First-principles data

HSEsol gives CaYAu2Ge2 [P-3m1] (remark: without LO-TO splitting) a highest zone-center phonon frequency of 209 cm⁻¹.

HISS predicts that PdHf2Si2 [Immm] has a volume of 16.4 Å³ per atom.